Calculated properties

According to PBEsol + Landauer transport, Ta substituting for Co at the Σ11 (113)[1-10] symmetric tilt grain boundary in fluorite CoSi2 (1.07 solute atoms per nm²) (remark: the same calculation in r2SCAN missed its lab check on pure metals' clean boundaries; may not be converged) has a change in specific resistance relative to the clean grain boundary of 0.35 fΩ m², a Sharvin-corrected specific resistance of 2.23 fΩ m², a mean probability of electron backscattering at the interface of 64.3 % and a conductance per area from the Landauer formula of 0.2891 ×10¹⁵ S/m².